First-principles data

- WO₃ (1̄01) covered by Bi (0001): r²SCAN+rVV10 with HSE06 band edges n-type Schottky barrier height 0.122 eV
- hexagonal C (0001) deposited on cubic RbH (100): r²SCAN+rVV10 with HSE06 band edges (remark: this method failed a lab check: a barrier's change between two metals on one substrate) n-type Schottky barrier height 3.38 eV, p-type Schottky barrier height 0.517 eV
- C2 Ni5Ge3(100) on F-43m BP(110), fit 4: r²SCAN+rVV10 with HSE06 band edges (remark: this method failed a lab check: a barrier's change between two metals on one substrate) n-type Schottky barrier height 1.23 eV, p-type Schottky barrier height 0.719 eV
- trigonal Sb₂Te (0001) deposited on orthorhombic Si₂N₂O (100): r²SCAN+rVV10 with HSE06 band edges (remark: this method failed a lab check: a barrier's change between two metals on one substrate) n-type Schottky barrier height 3.31 eV, p-type Schottky barrier height 3.34 eV
- fcc Ag (100) deposited on orthorhombic GeS (100), lattice match 2: r²SCAN+rVV10 with HSE06 band edges (remark: this method failed a lab check: a barrier's change between two metals on one substrate) n-type Schottky barrier height 0.579 eV, p-type Schottky barrier height 1.11 eV
- fcc Al (111) deposited on trigonal Te (101̄0), lattice match 2: r²SCAN+rVV10 with HSE06 band edges (remark: this method failed a lab check: a barrier's change between two metals on one substrate) n-type Schottky barrier height 0.277 eV, p-type Schottky barrier height 0.135 eV
- tetragonal TiAl₃ (001) deposited on monoclinic SrGa₄O₇ (110), lattice match 2: r²SCAN+rVV10 with HSE06 band edges (remark: this method failed a lab check: a barrier's change between two metals on one substrate) n-type Schottky barrier height 0.232 eV, p-type Schottky barrier height 4.14 eV
- fcc Pt (110) deposited on β-YSF (0001), lattice match 3: r²SCAN+rVV10 with HSE06 band edges (remark: this method failed a lab check: a barrier's change between two metals on one substrate) n-type Schottky barrier height 3.12 eV, p-type Schottky barrier height 0.408 eV
- K/CdZnTe₂ (110) Schottky junction: r²SCAN with HSE06 band edges (remark: this method failed a lab check: a barrier's change between two contacts on one III–V crystal; this method failed a lab check: a barrier's change between two nitrides or other such compounds on Si or Ge) n-type Schottky barrier height 0.145 eV, p-type Schottky barrier height 1.33 eV
- cubic HfN (100) deposited on chalcopyrite CuInTe₂ (001): r²SCAN+rVV10 with HSE06 band edges (remark: this method failed a lab check: a barrier's change between two metals on one substrate) n-type Schottky barrier height 0.714 eV, p-type Schottky barrier height 0.117 eV
- hexagonal Zr (0001) deposited on hexagonal ScAl₃C₃ (101̄0): r²SCAN+rVV10 with HSE06 band edges (remark: this method failed a lab check: a barrier's change between two metals on one substrate) n-type Schottky barrier height 0.127 eV, p-type Schottky barrier height 0.602 eV
- baddeleyite-type HfO₂ (1̄11) covered by Mo (110): r²SCAN+rVV10 with HSE06 band edges n-type Schottky barrier height 1.82 eV
- Sn(100) on ThO2(111) (fluorite structure): r²SCAN+rVV10 with HSE06 band edges n-type Schottky barrier height 2.37 eV
- fcc Ag (111) deposited on orthorhombic BaSi₂O₅ (100): r²SCAN+rVV10 with HSE06 band edges (remark: this method failed a lab check: a barrier's change between two metals on one substrate) n-type Schottky barrier height 3.69 eV, p-type Schottky barrier height 3.00 eV
- rhombohedral NiS (022̄1) deposited on cubic BaTe (100): r²SCAN+rVV10 with HSE06 band edges (remark: this method failed a lab check: a barrier's change between two metals on one substrate) n-type Schottky barrier height 1.26 eV, p-type Schottky barrier height 0.783 eV
- fcc Au (111) deposited on β-ZrMo₂O₈ (201̄): r²SCAN+rVV10 with HSE06 band edges (remark: this method failed a lab check: a barrier's change between two metals on one substrate) n-type Schottky barrier height 0.501 eV, p-type Schottky barrier height 3.83 eV
- hexagonal Mg (0001) deposited on cubic LaN (100): r²SCAN+rVV10 with HSE06 band edges (remark: this method failed a lab check: a barrier's change between two metals on one substrate) n-type Schottky barrier height -0.468 eV, p-type Schottky barrier height 1.11 eV
- trigonal TiSe₂ (0001) deposited on hexagonal NaO (101̄0), lattice match 2: r²SCAN+rVV10 with HSE06 band edges (remark: this method failed a lab check: a barrier's change between two metals on one substrate) n-type Schottky barrier height 2.80 eV, p-type Schottky barrier height 1.17 eV
- Fm-3m Cu(100) on P-3m1 CaCd2Sb2(0001), fit 3: r²SCAN+rVV10 with HSE06 band edges (remark: this method failed a lab check: a barrier's change between two metals on one substrate) n-type Schottky barrier height 0.445 eV, p-type Schottky barrier height 0.135 eV
- tetragonal TiAlN₂ (110) [rock salt (100)] deposited on α-B₆O (101̄1): r²SCAN+rVV10 with HSE06 band edges (remark: this method failed a lab check: a barrier's change between two metals on one substrate) n-type Schottky barrier height 1.86 eV, p-type Schottky barrier height 0.942 eV
- Fddd TiSi2(111) on I4/mmm Ca4Bi2O(001): r²SCAN+rVV10 with HSE06 band edges (remark: this method failed a lab check: a barrier's change between two metals on one substrate) n-type Schottky barrier height 0.966 eV, p-type Schottky barrier height -0.0430 eV
- LiTaO₃ (101̄0) covered by In (101): r²SCAN+rVV10 with HSE06 band edges n-type Schottky barrier height 1.16 eV
- fcc Au (100) deposited on orthorhombic KNbO₃ (100): r²SCAN+rVV10 with HSE06 band edges (remark: this method failed a lab check: a barrier's change between two metals on one substrate) n-type Schottky barrier height 2.04 eV, p-type Schottky barrier height 1.25 eV
- bcc W (110) deposited on cubic CuCl (110): r²SCAN+rVV10 with HSE06 band edges (remark: this method failed a lab check: a barrier's change between two metals on one substrate) n-type Schottky barrier height 1.32 eV, p-type Schottky barrier height 1.04 eV
- Fm-3m TiC(100) on P63mc CdS(10-10): r²SCAN+rVV10 with HSE06 band edges (remark: this method failed a lab check: a barrier's change between two metals on one substrate) n-type Schottky barrier height 0.942 eV, p-type Schottky barrier height 1.25 eV
- Mg/InAlAs₂ (110) Schottky junction: r²SCAN with HSE06 band edges (remark: this method failed a lab check: a barrier's change between two contacts on one III–V crystal; this method failed a lab check: a barrier's change between two nitrides or other such compounds on Si or Ge) n-type Schottky barrier height 0.269 eV, p-type Schottky barrier height 1.09 eV
- AlB2-type YSi₂ (112̄0) deposited on rhombohedral CuGaO₂ (011̄2): r²SCAN+rVV10 with HSE06 band edges (remark: this method failed a lab check: a barrier's change between two metals on one substrate) n-type Schottky barrier height 0.539 eV, p-type Schottky barrier height 1.90 eV
- fcc Al (111) deposited on monoclinic ScAl₃N₄ (010) [wurtzite (11-20)]: r²SCAN+rVV10 with HSE06 band edges (remark: this method failed a lab check: a barrier's change between two metals on one substrate) n-type Schottky barrier height 1.85 eV, p-type Schottky barrier height 3.19 eV
- a-Si₀.₆Zr₀.₄O₂/GaN stack: r²SCAN with hybrid band edges (remark: a learned potential made the glass; this method failed a lab check: barrier for electrons) conduction band offset (barrier for electrons) 2.94 eV
- orthorhombic Cu₃Ge (100) deposited on trigonal Rb₂PtC₂ (112̄0): r²SCAN+rVV10 with HSE06 band edges (remark: this method failed a lab check: a barrier's change between two metals on one substrate) n-type Schottky barrier height 0.502 eV, p-type Schottky barrier height 0.986 eV
- trigonal PtSe₂ (0001) deposited on orthorhombic Sr₃P₄ (010): r²SCAN+rVV10 with HSE06 band edges (remark: this method failed a lab check: a barrier's change between two metals on one substrate) n-type Schottky barrier height 0.964 eV, p-type Schottky barrier height 0.537 eV
- MgO (110) covered by Pt (001): r²SCAN+rVV10 with HSE06 band edges n-type Schottky barrier height 3.65 eV